DFT results

compound & symmetry & case & method & result & experimental value \\
\hline
Ni3NbO6 & Pna21 & - & r²SCAN+U & density 5.73 g/cc; energy above the convex hull of competing phases 45 meV/atom & - \\
tetragonal FeSnW$_{2}$ & P$\bar{4}$m2 & - & r²SCAN & density 12.52 g/cc; energy above the convex hull of competing phases 76 meV/atom; cohesive energy per atom 5.89 eV per atom & - \\
tetragonal O$_{4}$Ru$_{2}$Sr & I4$_{1}$ & - & r²SCAN & density 6.28 g/cc; energy above the convex hull of competing phases 116 meV/atom; cohesive energy per atom 5.28 eV per atom & - \\
trigonal NbO$_{3}$Sc & P$\bar{3}$m1 & - & r²SCAN & density 5.73 g/cc; energy above the convex hull of competing phases 227 meV/atom; cohesive energy per atom 6.82 eV per atom; total density of states (TDOS) at E$_{F}$ 0.07 per eV per atom & - \\
ZnIn2SiN4 & P-42m & - & r²SCAN & density 6.19 g/cc; energy above the convex hull of competing phases 127 meV/atom; cohesive energy per atom 4.17 eV per atom & - \\
cubic Mn$_{4}$Ta$_{3}$W & Im$\bar{3}$m & - & r²SCAN & density 14.16 g/cc; energy above the convex hull of competing phases 74 meV/atom; cohesive energy per atom 5.62 eV per atom; total density of states (TDOS) at E$_{F}$ 0.31 per eV per atom & - \\
CuZnO2 & Pnnm & - & r²SCAN+U & density 5.85 g/cc; energy above the convex hull of competing phases 82 meV/atom & - \\
orthorhombic BiFe$_{4}$LaO$_{9}$ & Pmc2$_{1}$ & - & r²SCAN+U & density 5.82 g/cc & - \\
L21 AlCo$_{2}$Fe & - & - & PBEsol & density 7.48 g/cc; energy above the convex hull of competing phases -22 meV/atom; total density of states (TDOS) at E$_{F}$ 0.26 per eV per atom & - \\
α-Cu$_{3}$O$_{8}$V$_{2}$ & - & - & r²SCAN+U & density 4.50 g/cc; energy above the convex hull of competing phases 6 meV/atom & density = 4.5 g/cm³ (mcbirneyite, calculated from X-ray cell) \\
monoclinic AlNi$_{3}$Sn & C2/m & - & r²SCAN & density 7.98 g/cc; energy above the convex hull of competing phases 26 meV/atom; cohesive energy per atom 4.54 eV per atom; total density of states (TDOS) at E$_{F}$ 0.46 per eV per atom & - \\
triclinic Br$_{6}$PoRu & P$\bar{1}$ & - & r²SCAN+rVV10 & density 5.32 g/cc; energy above the convex hull of competing phases 88 meV/atom; cohesive energy per atom 2.62 eV per atom & - \\
K2Nb3SbO11 & C2 & - & r²SCAN & density 5.11 g/cc; cohesive energy per atom 5.76 eV per atom & - \\
monoclinic S$_{6}$Sb$_{3}$V & P2$_{1}$/m & - & r²SCAN+rVV10 & density 4.39 g/cc; energy above the convex hull of competing phases 20 meV/atom; cohesive energy per atom 3.72 eV per atom & - \\
monoclinic Al$_{2}$FeSi & P2$_{1}$/c & no spin & r²SCAN & density 4.25 g/cc; cohesive energy per atom 4.29 eV per atom; total density of states (TDOS) at E$_{F}$ 0.315 per eV per atom & - \\
tetragonal BP$_{5}$Si$_{3}$ & P$\bar{4}$ & - & r²SCAN+rVV10 & density 2.71 g/cc; energy above the convex hull of competing phases 80 meV/atom; cohesive energy per atom 4.44 eV per atom; total density of states (TDOS) at E$_{F}$ 0.04 per eV per atom & - \\
monoclinic Ca$_{4}$O$_{5}$Sn & C2/m & - & r²SCAN & density 3.94 g/cc; energy above the convex hull of competing phases 67 meV/atom; cohesive energy per atom 5.40 eV per atom; total density of states (TDOS) at E$_{F}$ 0.03 per eV per atom & - \\
monoclinic HfO$_{4}$W & P2$_{1}$/c & - & r²SCAN & density 9.97 g/cc; energy above the convex hull of competing phases 37 meV/atom; cohesive energy per atom 7.20 eV per atom; total density of states (TDOS) at E$_{F}$ 0.09 per eV per atom & - \\
monoclinic FeN$_{4}$Sr$_{3}$Y & P2$_{1}$ & - & r²SCAN & density 4.73 g/cc; energy above the convex hull of competing phases 49 meV/atom; cohesive energy per atom 4.72 eV per atom; total density of states (TDOS) at E$_{F}$ 0.05 per eV per atom & - \\
monoclinic Fe$_{2}$O$_{5}$Ti & Pm & - & r²SCAN+U & density 3.38 g/cc; energy above the convex hull of competing phases 157 meV/atom & Fe2O5Ti (pseudobrookite, Cmcm): density = 4.406 g/cm³ (X-ray) \\
orthorhombic BeSi$_{5}$Sr & Cmc2$_{1}$ & - & r²SCAN & density 2.98 g/cc; energy above the convex hull of competing phases 98 meV/atom; cohesive energy per atom 4.23 eV per atom; total density of states (TDOS) at E$_{F}$ 0.05 per eV per atom & - \\
orthorhombic BHO$_{2}$ & P2$_{1}$2$_{1}$2$_{1}$ & - & r²SCAN+rVV10 & density 2.64 g/cc; energy above the convex hull of competing phases 20 meV/atom; cohesive energy per atom 5.60 eV per atom & BHO2 (cubic, P-43n): density = 2.487 g/cm³ (single crystal) \\
trigonal CuGe$_{3}$ & P$\bar{3}$m1 & - & r²SCAN & density 5.84 g/cc; energy above the convex hull of competing phases 21 meV/atom; cohesive energy per atom 3.86 eV per atom; total density of states (TDOS) at E$_{F}$ 0.11 per eV per atom & - \\
tetragonal BaF$_{8}$W & P4/nmm & - & r²SCAN & density 6.04 g/cc; energy above the convex hull of competing phases -45 meV/atom; cohesive energy per atom 5.03 eV per atom & - \\
O$_{2}$V(M1) & P2$_{1}$/c & - & r²SCAN+U & density 4.64 g/cc; energy above the convex hull of competing phases 9 meV/atom & density = 4.65 g/cm³ (specific gravity) \\
Zn3MoO6 & P3 & - & r²SCAN & density 3.70 g/cc; energy above the convex hull of competing phases 53 meV/atom; cohesive energy per atom 4.50 eV per atom & - \\
rhombohedral BaGa$_{2}$O$_{6}$Ti & R3m & no spin & r²SCAN & density 5.94 g/cc; cohesive energy per atom 5.67 eV per atom & - \\
tetragonal BaCV & P4/nmm & - & r²SCAN & density 4.08 g/cc; energy above the convex hull of competing phases 68 meV/atom; cohesive energy per atom 5.12 eV per atom; total density of states (TDOS) at E$_{F}$ 0.46 per eV per atom & - \\
Cd2Zn3O5 & P21 & - & r²SCAN & density 6.21 g/cc; energy above the convex hull of competing phases 37 meV/atom; cohesive energy per atom 3.52 eV per atom & - \\
Cr4Si3 & Cmcm & - & r²SCAN & density 5.39 g/cc; energy above the convex hull of competing phases 215 meV/atom; cohesive energy per atom 4.00 eV per atom; total density of states (TDOS) at E$_{F}$ 0.64 per eV per atom & - \\
tetragonal Al$_{2}$Mn$_{4}$TiV & P4/mmm & - & r²SCAN & density 5.53 g/cc; energy above the convex hull of competing phases 0 meV/atom; cohesive energy per atom 4.01 eV per atom; total density of states (TDOS) at E$_{F}$ 0.55 per eV per atom & - \\
tetragonal CrIr$_{2}$Ti & I4/mmm & - & PBEsol & density 14.50 g/cc; energy above the convex hull of competing phases 115 meV/atom; total density of states (TDOS) at E$_{F}$ 0.63 per eV per atom & - \\